Simulation summary

1. Pt_4 cluster on monolayer MoSe2, best structure from the search, no reaction with the substrate: rev-vdW-DF2 (remark: the same calculation in r2SCAN+rVV10 missed its lab check) energy gain per atom on clustering of isolated adatoms (positive if clustering is favorable) 0.86 eV, adatom detachment energy (one atom, final state an isolated adatom) 1.69 eV, ΔE per atom relative to bulk metal 2.11 eV, binding energy relative to separate adsorbed clusters of 2 and 2 atoms (positive if bound) 2.89 eV
2. Bi_6 on clean MgO(100), best structure from the search, no reaction with the substrate: r2SCAN+rVV10 (remark: this method missed its lab check) energy gain per atom on clustering of isolated adatoms (positive if clustering is favorable) 1.71 eV, adatom detachment energy (one atom, final state an isolated adatom) 2.12 eV, E_b/n relative to isolated gas-phase atoms (positive = bound) 2.12 eV, binding energy relative to separate adsorbed clusters of 4 and 2 atoms (positive if bound) 1.15 eV, binding energy relative to separate adsorbed clusters of 3 and 3 atoms (positive if bound) 1.74 eV
3. a 2-atom Sb cluster on bare cubic TaN(100), distorted, lowest form found, unreacted with the surface: r2SCAN+rVV10 (remark: this method missed its lab check; the slab's magnetism may be an artefact; a soft, vacancy-free slab, unlike the real crystal) energy gain per atom on clustering of isolated adatoms (positive if clustering is favorable) 0.31 eV, adatom detachment energy (one atom, final state an isolated adatom) 0.62 eV
4. W_4 on clean C54 TiSi2(001), best structure from the search, no reaction with the substrate: r2SCAN+rVV10 (remark: this method missed its lab check; rests on an intact structure that is metastable against reacting with the surface; the thin slab distorts; the surface is metastable, as it has a lower form) energy gain per atom on clustering of isolated adatoms (positive if clustering is favorable) 1.38 eV, adatom detachment energy (one atom, final state an isolated adatom) 2.31 eV, ΔE per atom relative to bulk metal 1.89 eV, E_b/n relative to isolated gas-phase atoms (positive = bound) 6.46 eV, binding energy relative to separate adsorbed clusters of 2 and 2 atoms (positive if bound) 2.83 eV
5. Pd_5 on clean RuAl(110), best structure from the search, no reaction with the substrate: DFT (PBEsol) (remark: the same calculation in r2SCAN+rVV10 missed its lab check) energy gain per atom on clustering of isolated adatoms (positive if clustering is favorable) 0.20 eV, adatom detachment energy (one atom, final state an isolated adatom) 0.40 eV, ΔE per atom relative to bulk metal -0.05 eV, E_b/n relative to isolated gas-phase atoms (positive = bound) 4.49 eV, binding energy relative to separate adsorbed clusters of 3 and 2 atoms (positive if bound) 0.55 eV
6. Fe_6 cluster on monolayer MoTe2, best structure from the search, no reaction with the substrate: DFT (PBEsol) (remark: the same calculation in r2SCAN+rVV10 missed its lab check; an atom lies within the surface; includes the cost of raising sunken adatoms to the surface; a larger cell may hold a lower, longer shape) energy gain per atom on clustering of isolated adatoms (positive if clustering is favorable) -0.70 eV, adatom detachment energy (one atom, final state an isolated adatom) 0.02 eV
7. Ti_6 on clean GaN(10-10), best structure from the search, no reaction with the substrate: DFT (PBEsol) (remark: the same calculation in r2SCAN+rVV10 missed its lab check; the intact adatom is only metastable; a larger cell may hold a lower, longer shape; rests on an intact structure that is metastable against reacting with the surface) energy gain per atom on clustering of isolated adatoms (positive if clustering is favorable) 0.16 eV, adatom detachment energy (one atom, final state an isolated adatom) 0.55 eV
8. a 2-atom Co cluster on α-cristobalite SiO2(101) with 4.9 NH2 per nm², lowest form found, unreacted with the surface: r2SCAN+rVV10 (remark: this method missed its lab check; rests on an intact structure that is metastable against reacting with the surface; the surface is metastable, as it has a lower form) energy gain per atom on clustering of isolated adatoms (positive if clustering is favorable) 0.37 eV, adatom detachment energy (one atom, final state an isolated adatom) 0.74 eV, E_b/n relative to isolated gas-phase atoms (positive = bound) 1.90 eV
9. a 3-atom Pt cluster on bare RuO2(110), lowest form found, unreacted with the surface: r2SCAN+rVV10 (remark: this method missed its lab check; the slab's magnetism may be an artefact) energy gain per atom on clustering of isolated adatoms (positive if clustering is favorable) 0.94 eV, adatom detachment energy (one atom, final state an isolated adatom) 1.56 eV, ΔE per atom relative to bulk metal 1.71 eV, E_b/n relative to isolated gas-phase atoms (positive = bound) 4.40 eV
10. a 2-atom Bi cluster on monolayer 1T-PtSe2, lowest form found, unreacted with the surface: HSE06+D3(BJ)//r2SCAN+rVV10 (remark: the same calculation in r2SCAN+rVV10 missed its lab check) energy gain per atom on clustering of isolated adatoms (positive if clustering is favorable) 0.88 eV, adatom detachment energy (one atom, final state an isolated adatom) 1.77 eV, E_b/n relative to isolated gas-phase atoms (positive = bound) 1.73 eV
11. a 5-atom Fe cluster on Mo(110), lowest form found, unreacted with the surface: r2SCAN+rVV10 (remark: this method missed its lab check) energy gain per atom on clustering of isolated adatoms (positive if clustering is favorable) 0.31 eV, adatom detachment energy (one atom, final state an isolated adatom) 0.40 eV, ΔE per atom relative to bulk metal 0.35 eV, E_b/n relative to isolated gas-phase atoms (positive = bound) 4.54 eV, binding energy relative to separate adsorbed clusters of 3 and 2 atoms (positive if bound) 0.56 eV
12. cluster of 4 Nb atoms on Pt(111), best structure from the search, no reaction with the substrate: RPBE (remark: the same calculation in r2SCAN+rVV10 missed its lab check) energy gain per atom on clustering of isolated adatoms (positive if clustering is favorable) -0.46 eV, adatom detachment energy (one atom, final state an isolated adatom) -0.39 eV, ΔE per atom relative to bulk metal 0.32 eV, E_b/n relative to isolated gas-phase atoms (positive = bound) 6.06 eV, binding energy relative to separate adsorbed clusters of 2 and 2 atoms (positive if bound) -0.03 eV
13. cluster of 4 Re atoms on Cu(111), best structure from the search, no reaction with the substrate: RPBE (remark: the same calculation in r2SCAN+rVV10 missed its lab check) energy gain per atom on clustering of isolated adatoms (positive if clustering is favorable) 2.37 eV, adatom detachment energy (one atom, final state an isolated adatom) 3.71 eV, ΔE per atom relative to bulk metal 2.39 eV, E_b/n relative to isolated gas-phase atoms (positive = bound) 4.65 eV, binding energy relative to separate adsorbed clusters of 2 and 2 atoms (positive if bound) 4.05 eV
14. a 3-atom Nb cluster on Si(111), with one H on each top Si atom, lowest form found, including any reaction with the surface: rev-vdW-DF2 (remark: the same calculation in r2SCAN+rVV10 missed its lab check; it reacts with the surface, and a lower structure may well be missing) energy gain per atom on clustering of isolated adatoms (positive if clustering is favorable) 1.41 eV
15. cluster of 3 nickel atoms on the otherwise adsorbate-free (110) face of rutile TiO2, best structure from the search, no reaction with the substrate: DFT (PBEsol) (remark: the same calculation in r2SCAN+rVV10 missed its lab check; depends on the slab's thickness) energy gain per atom on clustering of isolated adatoms (positive if clustering is favorable) 0.34 eV, adatom detachment energy (one atom, final state an isolated adatom) 0.70 eV, ΔE per atom relative to bulk metal 1.94 eV, E_b/n relative to isolated gas-phase atoms (positive = bound) 3.52 eV
16. 5-atom Pt nanocluster on β-Si3N4(10-10) whose surface holds 4.5 NH2 and 4.5 NH per nm², best structure from the search, no reaction with the substrate: DFT (PBEsol) (remark: the same calculation in r2SCAN+rVV10 missed its lab check; an atom lies within the surface; may include a change of the surface itself; a lower flat form between the capping groups may have been missed; the flat form isn't level) energy gain per atom on clustering of isolated adatoms (positive if clustering is favorable) 1.17 eV
17. Sb_2 on clean NiAl(110), best structure from the search, no reaction with the substrate: RPBE (remark: the same calculation in r2SCAN+rVV10 missed its lab check) energy gain per atom on clustering of isolated adatoms (positive if clustering is favorable) 0.05 eV, adatom detachment energy (one atom, final state an isolated adatom) 0.09 eV, E_b/n relative to isolated gas-phase atoms (positive = bound) 3.03 eV
18. Zn_6 cluster on W(110) with a 1/2 ML (2×1) O overlayer in threefold hollows, best structure from the search, no reaction with the substrate: r2SCAN+rVV10 (remark: this method missed its lab check; a larger cell may hold a lower, longer shape; the flat form isn't level) energy gain per atom on clustering of isolated adatoms (positive if clustering is favorable) 0.26 eV, adatom detachment energy (one atom, final state an isolated adatom) 0.33 eV, ΔE per atom relative to bulk metal 0.30 eV, E_b/n relative to isolated gas-phase atoms (positive = bound) 1.38 eV, binding energy relative to separate adsorbed clusters of 4 and 2 atoms (positive if bound) 0.43 eV, binding energy relative to separate adsorbed clusters of 3 and 3 atoms (positive if bound) -0.07 eV
19. cluster of 2 Bi atoms on Al(111), best structure from the search, no reaction with the substrate: RPBE (remark: the same calculation in r2SCAN+rVV10 missed its lab check) energy gain per atom on clustering of isolated adatoms (positive if clustering is favorable) -0.11 eV, adatom detachment energy (one atom, final state an isolated adatom) -0.23 eV, E_b/n relative to isolated gas-phase atoms (positive = bound) 2.41 eV
20. 1T-SnS2-monolayer-supported Mn3 cluster, most stable isomer identified, with any surface reaction: rev-vdW-DF2 (remark: the same calculation in r2SCAN+rVV10 missed its lab check; it reacts with the surface, and a lower structure may well be missing) energy gain per atom on clustering of isolated adatoms (positive if clustering is favorable) 0.30 eV, E_b/n relative to isolated gas-phase atoms (positive = bound) 3.84 eV
21. Pd_6 on clean TaC(100), best structure from the search, no reaction with the substrate: r2SCAN+rVV10 (remark: this method missed its lab check) energy gain per atom on clustering of isolated adatoms (positive if clustering is favorable) 0.55 eV, adatom detachment energy (one atom, final state an isolated adatom) 0.72 eV, E_b/n relative to isolated gas-phase atoms (positive = bound) 4.17 eV, binding energy relative to separate adsorbed clusters of 4 and 2 atoms (positive if bound) 0.72 eV, binding energy relative to separate adsorbed clusters of 3 and 3 atoms (positive if bound) 0.98 eV
22. Ni_2 on hydroxylated m-HfO2(-111) (2.3 terminal and 2.3 bridging OH groups per nm²), best structure from the search, no reaction with the substrate: HSE06+D3(BJ)//r2SCAN+rVV10 (remark: the same calculation in r2SCAN+rVV10 missed its lab check) energy gain per atom on clustering of isolated adatoms (positive if clustering is favorable) 0.35 eV, adatom detachment energy (one atom, final state an isolated adatom) 0.70 eV, E_b/n relative to isolated gas-phase atoms (positive = bound) 2.36 eV
23. In_4 on unpassivated Ge(100) p(2×2) (buckled-dimer reconstruction), best structure from the search, no reaction with the substrate: rev-vdW-DF2 (remark: the same calculation in r2SCAN+rVV10 missed its lab check) energy gain per atom on clustering of isolated adatoms (positive if clustering is favorable) 0.11 eV, E_b/n relative to isolated gas-phase atoms (positive = bound) 2.55 eV, binding energy relative to separate adsorbed clusters of 2 and 2 atoms (positive if bound) 0.06 eV
24. Nb_4 on graphene, best structure from the search, no reaction with the substrate: r2SCAN+rVV10 (remark: this method missed its lab check) energy gain per atom on clustering of isolated adatoms (positive if clustering is favorable) 2.45 eV, adatom detachment energy (one atom, final state an isolated adatom) 3.24 eV, ΔE per atom relative to bulk metal 3.01 eV, E_b/n relative to isolated gas-phase atoms (positive = bound) 3.75 eV, binding energy relative to separate adsorbed clusters of 2 and 2 atoms (positive if bound) 4.84 eV
25. Mg_3 on bare CoSi2(111) terminated by a Si-Co-Si trilayer, best structure from the search, no reaction with the substrate: RPBE (remark: the same calculation in r2SCAN+rVV10 missed its lab check) energy gain per atom on clustering of isolated adatoms (positive if clustering is favorable) -0.33 eV, adatom detachment energy (one atom, final state an isolated adatom) -0.61 eV, ΔE per atom relative to bulk metal -0.66 eV, E_b/n relative to isolated gas-phase atoms (positive = bound) 1.99 eV
26. a 4-atom Pd cluster on TiN(111), with a full layer of O in the places of the next N, lowest form found, unreacted with the surface: RPBE (remark: the same calculation in r2SCAN+rVV10 missed its lab check; an idealized termination) energy gain per atom on clustering of isolated adatoms (positive if clustering is favorable) 0.77 eV, adatom detachment energy (one atom, final state an isolated adatom) 1.87 eV, E_b/n relative to isolated gas-phase atoms (positive = bound) 1.63 eV, binding energy relative to separate adsorbed clusters of 2 and 2 atoms (positive if bound) 2.60 eV
27. Zn_4 on tetragonal W2N (β-Mo2N type), clean (001) surface, best structure from the search, no reaction with the substrate: r2SCAN+rVV10 (remark: this method missed its lab check; the program warned about an electronic state; the slab's magnetism may be an artefact; the surface is metastable, as it has a lower form) energy gain per atom on clustering of isolated adatoms (positive if clustering is favorable) 0.06 eV, adatom detachment energy (one atom, final state an isolated adatom) 0.38 eV, ΔE per atom relative to bulk metal -0.48 eV, E_b/n relative to isolated gas-phase atoms (positive = bound) 2.17 eV, binding energy relative to separate adsorbed clusters of 2 and 2 atoms (positive if bound) 1.19 eV
28. Sn_2 on clean TiC(100), best structure from the search, no reaction with the substrate: r2SCAN+rVV10 (remark: this method missed its lab check) energy gain per atom on clustering of isolated adatoms (positive if clustering is favorable) 0.67 eV, adatom detachment energy (one atom, final state an isolated adatom) 1.35 eV, E_b/n relative to isolated gas-phase atoms (positive = bound) 3.54 eV